crystal, symmetry, system, functional, remark, result
Hf3 Pt2 Sc1, -, "thin (110)-oriented layer, ≈8-Å-thick layer with the outermost Sc substituted by Ti, indices in the ordered crystal's lattice basis", HSE06 hybrid DFT, -, net magnetic moment μ 0.10 μB/atom
Ce2 O2 S1, "P-3m1, No. 164", -, TM, -, net magnetic moment μ 0.40 μB/atom
Cd1 Hg1 Te5 Zn3 (11-20) surface, "R3m, No. 160", 8.8-Å-thick slab, BEEF-vdW, -, electron affinity (EA) 4.09 eV
Pt12 Sc1 Sn3, "P4/mmm, No. 123", "neutral V_Pt defect (site 5 of 5), 32-atom supercell, referenced to the pure elements", r2SCAN meta-GGA, -, formation energy E_f 0.57 eV
C1 Hf2 N2 Nb2 (010) surface, "Imm2, No. 44", 11.1-Å-thick slab, vdW-DF3-opt1, -, DOS near E_F (about ±0.2 eV) 0.415 states/eV per atom
As1 Ba4 Bi2 H4 Mg4 Sb1, "Pm, No. 6", -, r2SCAN meta-GGA, -, shear sound speed (polycrystalline) 2.117 km s⁻¹; Debye temperature from elastic wave velocities 236.5 K
FeCoNi, -, "(001) film, about 11 Å thick (on the ordered crystal's own axes)", HISS, "doubtful: the cells may be in different spin or electronic states, so their differences needn't come from the stated change", E_vac − E_F 4.06 eV
YNi2Cu, R-3m, "(11-20) surface, 4.0 Å film", DFT (PBEsol), -, E_vac − E_F 4.33 eV
Ba4 Mn1 O8 Ta1, "Cmmm, No. 65", "neutral V_O defect (next to 1 Mn and 1 Ta), 28-atom simulation cell", PBEsol+DMFT, -, maximum long-time d-shell magnetic moment in the paramagnetic phase 4.771 Bohr magnetons; maximum short-time (τ = 0) d-shell moment 4.794 Bohr magnetons
Ge1 O4 Si1 (010) surface, "Cmmm, No. 65", 9.2-Å-thick slab, evGW0@r²SCAN, -, calculated lowest direct bandgap 5.904 eV
Bi1 Br1 Mn1 S2 (100) surface, "C2/m, No. 12", 12.5-Å-thick slab, r²SCAN+rVV10, not the ground state, electron affinity (EA) 3.94 eV
Mn1 Pt2 Se6, -, nanosheet, DFT (PBEsol), -, electron affinity (EA) 4.91 eV
Fe1 Mn3 Ni2 (110) surface, "P4/mmm, No. 123", 6.0-Å-thick slab, PET-OMat-S (machine-learned potential), -, specific surface energy 1.98 J/m2
Nb4 Rh1 Ti4 (100) surface, "I4/mmm, No. 139", 9.6-Å-thick slab, DFT (PBEsol), -, DOS near E_F (about ±0.2 eV) 1.206 states/eV per atom
Ag1 Al1 Y1 (10-10) surface, "P-62m, No. 189", 18.6-Å-thick slab, DFT (PBEsol), -, E_vac − E_F 3.27 eV
Ba2 Fe1 La1 O6, "Fm-3m, No. 225", "neutral V_Ba defect, 30-atom simulation cell", HSE06 hybrid DFT, not the ground state, calculated largest spacing between adjacent energy levels near the Fermi level 1.310 eV; calculated energy separation between the highest filled and lowest empty states 0.281 eV; total magnetization of the cell 11 Bohr magnetons; highest spin magnetic moment among all atomic sites 2.796 Bohr magnetons
TiPt2Cu, P4/mmm, "(110) surface, 11.4 Å film", DFT (PBEsol), -, calculated bandgap energy 0.00 eV
LaRhGeO, P4/nmm, "(100) surface, 6.2 Å film", MACE-MPA-0 (machine-learned potential), -, specific surface energy 1.22 J/m2
Au1 Ca2 Sr1 (110) surface, "P4mm, No. 99", 8.0-Å-thick slab, r²SCAN+SOC, doubtful: it includes the strain energy of another functional's geometry, specific surface energy 0.52 J/m2
pyrite-type GeN2, Pa-3, "Ta substituting for Ge, 1 in 8", r2SCAN meta-GGA, -, length of lattice vector a 4.739 Å; ⟨d⟩ from the doped site to its 6 NNs 2.101 Å; per-atom volume change ΔV/V_0 3.962 %
double perovskite Ca2NiWO6, -, "Mn_Ni defect, 1-in-4 replacement", HSE06 hybrid DFT, -, calculated largest spacing between adjacent energy levels near the Fermi level 2.482 eV; calculated energy separation between the highest filled and lowest empty states 2.482 eV; total magnetization of the cell 11 Bohr magnetons; highest spin magnetic moment among all atomic sites 4.351 Bohr magnetons
Al1 Ga1 O6 Sc2, "R-3, No. 148", -, SevenNet-0 (machine-learned potential), -, heat of formation -2.93 eV per atom
Ag5 O6 Pb2, "P-31m, No. 162", "neutral V_Ag defect (6-fold site), 26-atom supercell, referenced to the pure elements", TPSS, doubtful: it includes the strain energy of another functional's geometry, formation energy E_f 0.46 eV
Al3 Au1 La3 Si2 (10-10) surface, "P-62m, No. 189", 6.2-Å-thick slab, r2SCAN meta-GGA, -, DOS near E_F (about ±0.2 eV) 0.360 states/eV per atom
In1 Ir4 Sb3 Sr2, "C222, No. 21", "Ge_Sb defect (4-fold site), 1-in-9 replacement", r2SCAN meta-GGA, -, substitutional energy 0.28 eV
Al1 Ga1 Pt1 Sc1 (010) surface, "Cmc21, No. 36", 9.7-Å-thick slab, r²SCAN+SOC, -, DOS near E_F (about ±0.2 eV) 0.516 states/eV per atom
P2 S6 Se10 Sn6 Ti3, "P1, No. 1", closely spaced dopants, r²SCAN+D3(BJ), -, DOS near E_F (about ±0.4 eV) 0.437 states/eV per atom
K2TlBr3, Immm, "(001) surface, 13.9 Å film", mTASK, -, E_vac − E_VBM 5.28 eV
Al3 Cu8 Ni1, "C2, No. 5", "Au_Cu defect (site 5 of 5), 1-in-32 replacement", HSE06 hybrid DFT, -, DOS near E_F (about ±0.4 eV) 0.269 states/eV per atom
O8 Sr1 V3 (110) surface, "C2/m, No. 12", 14.0-Å-thick slab, HSE06 hybrid DFT, -, highest spin magnetic moment among all atomic sites 0.832 Bohr magnetons
As2 Bi3 Ca3 P1 Se3, "Cm, No. 8", -, MACE-MPA-0 (machine-learned potential), -, bulk modulus B_0 49 GPa
Co1 Cu1 In1 Sc1, "F-43m, No. 216", "neutral In_Cu defect, 32-atom supercell, referenced to the pure elements", r2SCAN meta-GGA, doubtful, formation energy E_f 0.82 eV